DFT results

crystal; space group; system; method; calculated energy gap [eV]
PbCd3S4; Cm; -; DD-r2SCANH; 2.56
trigonal CdHgS2(11-20); P3m1; 6.2-Å-thick slab; HSE12s; 2.63
Si2Se; Cmcm; sheet, 1 layer; DFT (LDA); 0.00
monoclinic HfZr2TiS8; Pm; 2D sheet, number of layers: 2; HISS; 1.94
tetragonal HfTi2Si2(101); P4/mbm; 10.5-Å-thick slab; N12; 0.00
tetragonal Hg2SiTe4(101); I-42m; 16.7-Å-thick slab; TM; 1.14
tetragonal MnAgZn(110); P4/nmm; 3.9-Å-thick slab; DFT-HSE06; 0.00
NbRhNi; Amm2; -; DFT-HSE06; 0.00